Simulation summary

| crystal | space group | theory | magnetic moment per atom [μB/atom] |
|---|---|---|---|
| CaMo4Au2 | Imma | DFT-r2SCAN | 0.00 |
| BiVTcO6 | P1 | DFT-HSE06 | 0.33 |